According to r²SCAN with a full core hole, an O atom (of a hydroxyl; neighbours In at 2.19 Å (which has 6 O), In at 2.23 Å (5 O), In at 2.23 Å (5 O); H at 0.986 Å; 0.99 Å from the defect) at interstitial H (charge +1; as a hydroxyl; nearest metals Zn at 2.3 Å, In at 2.6 Å, In at 2.7 Å, In at 2.7 Å and In at 2.8 Å) in In-Zn-O in the amorphous phase (In:Zn at. ratio 2:1) (1 eV broadening, energy scale calibrated to ZnO's measured peak) (remark: not checked against measurements; a learned potential made the glass; the structure isn't a minimum in HSE06) has an O K-edge XANES peak height (absolute cross section, peak 1 of 4) of 0.78 Mb, an O K-edge XANES peak height (absolute cross section, 2nd of 4 peaks) of 1.11 Mb, an O K-edge XANES intensity at the top of peak 3 of 4 (as a cross section) of 1.15 Mb and an O K-edge absorption cross section at the 4th of 4 peaks of 0.42 Mb.
At the r²SCAN with half a core hole level, an O atom (neighbours In at 2.06 Å (which has 5 O), In at 2.14 Å (5 O), In at 2.14 Å (5 O)) in In-Ga-O in the amorphous phase (In:Ga at. ratio 3:1) (defect-free, quenched sample 8, 1 eV broadening, energy scale calibrated to ZnO's measured peak) (remark: not checked against measurements; a learned potential made the glass) shows an O K-edge XANES peak height (absolute cross section, peak 1 of 5) of 0.98 Mb, an O K-edge XANES peak height (absolute cross section, 2nd of 5 peaks) of 0.73 Mb, an O K-edge XANES intensity at the top of peak 3 of 5 (as a cross section) of 0.89 Mb, an O K-edge absorption cross section at the 4th of 5 peaks of 0.45 Mb and an O K-edge absorption cross section at the 5th of 5 peaks of 0.43 Mb.
According to r²SCAN with a full core hole, an O atom (neighbours Ga at 1.82 Å (which has 5 O), Ga at 2.07 Å (6 O), In at 2.08 Å (5 O)) in amorphous In-Ga oxide (In:Ga = 1:5) (defect-free, quenched sample 1, 1 eV broadening, energy scale calibrated to ZnO's measured peak) (remark: not checked against measurements; a learned potential made the glass) has an O K-edge XANES peak height (absolute cross section, peak 1 of 2) of 0.82 Mb and an O K-edge XANES peak height (absolute cross section, 2nd of 2 peaks) of 1.15 Mb.
According to LAK with a full core hole on r²SCAN geometries, an O atom (neighbours In at 2.03 Å (which has 5 O), In at 2.13 Å (5 O), In at 2.20 Å (6 O); 2.76 Å from the defect) at an O vacancy (charge +2; the missing O was bonded to 1 In and 1 Ga; nearest metals In at 2.3 Å, Zn at 2.9 Å, Ga at 3.1 Å, In at 3.2 Å and In at 3.3 Å) in melt-quenched amorphous InGaZnO4 (quench rate 3 K/ps) (1 eV broadening, energy scale calibrated to ZnO's measured peak) (remark: not checked against measurements; a learned potential made the glass; includes a lasting rearrangement of the glass) has an O K-edge XANES peak height (absolute cross section, peak 1 of 5) of 0.37 Mb, an O K-edge XANES peak height (absolute cross section, 2nd of 5 peaks) of 0.79 Mb, an O K-edge XANES intensity at the top of peak 3 of 5 (as a cross section) of 0.69 Mb, an O K-edge absorption cross section at the 4th of 5 peaks of 0.69 Mb and an O K-edge absorption cross section at the 5th of 5 peaks of 0.40 Mb.
At the r²SCAN with half a core hole level, the mean spectrum of 8 random O atoms in Ga-Zn-O in the amorphous phase (Ga:Zn at. ratio 1:2) (defect-free, quenched sample 5, 1 eV broadening, energy scale calibrated to ZnO's measured peak) (remark: not checked against measurements; a learned potential made the glass) shows a σ_peak of the O K-edge absorption (single peak) of 1.10 Mb.
At the LAK with a full core hole on r²SCAN geometries level, an O atom (neighbours Ga at 1.93 Å (which has 4 O), Zn at 1.98 Å (4 O), In at 2.27 Å (5 O), In at 2.31 Å (6 O); 2.77 Å from the defect) at an O vacancy (charge +2; the missing O was bonded to 2 In, 1 Ga and 1 Zn; nearest metals In at 1.9 Å, Ga at 2.0 Å, In at 2.6 Å, In at 2.9 Å and Zn at 3.2 Å) in a-In–Ga–Zn–O with cation ratio In:Ga:Zn = 3:1:2 (1 eV broadening, energy scale calibrated to ZnO's measured peak) (remark: not checked against measurements; a learned potential made the glass; includes a lasting rearrangement of the glass) shows an O K-edge XANES peak height (absolute cross section, peak 1 of 2) of 1.05 Mb and an O K-edge XANES peak height (absolute cross section, 2nd of 2 peaks) of 1.00 Mb.
According to LAK with a full core hole on r²SCAN geometries, an O atom (neighbours Ga at 1.96 Å (which has 4 O), Zn at 2.01 Å (4 O), Zn at 2.09 Å (4 O), In at 2.14 Å (5 O)) in a-In–Ga–Zn–O with cation ratio In:Ga:Zn = 2:2:1 (defect-free, quenched sample 5, 1 eV broadening, energy scale calibrated to ZnO's measured peak) (remark: not checked against measurements; a learned potential made the glass) has an O K-edge XANES peak height (absolute cross section, peak 1 of 3) of 1.48 Mb, an O K-edge XANES peak height (absolute cross section, 2nd of 3 peaks) of 0.82 Mb and an O K-edge XANES intensity at the top of peak 3 of 3 (as a cross section) of 0.34 Mb.
According to r²SCAN with half a core hole, an O atom (neighbours Zn at 1.92 Å (which has 4 O), Zn at 1.98 Å (4 O), Zn at 1.98 Å (4 O), Zn at 1.99 Å (4 O)) in In-Zn-O in the amorphous phase (In:Zn at. ratio 1:2) (defect-free, quenched sample 7, rearranged to a lower form, 1 eV broadening, energy scale calibrated to ZnO's measured peak) (remark: not checked against measurements; a learned potential made the glass) has an O K-edge XANES peak height (absolute cross section, peak 1 of 4) of 1.30 Mb, an O K-edge XANES peak height (absolute cross section, 2nd of 4 peaks) of 0.83 Mb, an O K-edge XANES intensity at the top of peak 3 of 4 (as a cross section) of 0.68 Mb and an O K-edge absorption cross section at the 4th of 4 peaks of 0.55 Mb.
At the r²SCAN with a full core hole level, an O atom (neighbours In at 2.17 Å (which has 6 O), In at 2.19 Å (5 O), In at 2.25 Å (5 O), In at 2.41 Å (6 O); 1.79 Å from the defect) at an O vacancy (charge +2; the missing O was bonded to 4 In; nearest metals In at 2.1 Å, In at 2.2 Å, In at 2.3 Å, In at 2.3 Å and In at 3.4 Å) in In-Zn-O in the amorphous phase (In:Zn at. ratio 5:1) (1 eV broadening, energy scale calibrated to ZnO's measured peak) (remark: not checked against measurements; a learned potential made the glass; includes a lasting rearrangement of the glass) shows an O K-edge XANES peak height (absolute cross section, peak 1 of 2) of 1.24 Mb and an O K-edge XANES peak height (absolute cross section, 2nd of 2 peaks) of 0.71 Mb.
At the LAK with a full core hole on r²SCAN geometries level, an O atom (neighbours In at 2.04 Å (which has 5 O), In at 2.06 Å (6 O), In at 2.10 Å (5 O); 2.69 Å from the defect) at an O vacancy (charge 0; the missing O was bonded to 3 In and 1 Ga; nearest metals In at 1.7 Å, Ga at 1.8 Å, In at 2.2 Å, In at 2.6 Å and Ga at 3.0 Å) in In-Ga-O in the amorphous phase (In:Ga at. ratio 1:1) (1 eV broadening, energy scale calibrated to ZnO's measured peak) (remark: not checked against measurements; a learned potential made the glass) shows an O K-edge XANES peak height (absolute cross section, peak 1 of 3) of 0.93 Mb, an O K-edge XANES peak height (absolute cross section, 2nd of 3 peaks) of 0.62 Mb and an O K-edge XANES intensity at the top of peak 3 of 3 (as a cross section) of 0.61 Mb.
According to LAK with a full core hole on r²SCAN geometries, an O atom (neighbours Ga at 1.90 Å (which has 4 O), Zn at 1.98 Å (4 O), Zn at 1.99 Å (4 O), Zn at 2.03 Å (4 O)) in Ga-Zn-O in the amorphous phase (Ga:Zn at. ratio 1:1) (defect-free, quenched sample 7, 1 eV broadening, energy scale calibrated to ZnO's measured peak) (remark: not checked against measurements; a learned potential made the glass) has an O K-edge XANES peak height (absolute cross section, peak 1 of 2) of 1.29 Mb and an O K-edge XANES peak height (absolute cross section, 2nd of 2 peaks) of 0.86 Mb.